First-principles data

Ag6Co3Cu6Ru (space group Pm, #6); HSE06 hybrid DFT (remark: doubtful: it includes the strain energy of another functional's geometry); energy of mixing from Co2Ag3Cu3 and Ru2Ag3Cu3 in the R-3m structure: -11.51 meV/atom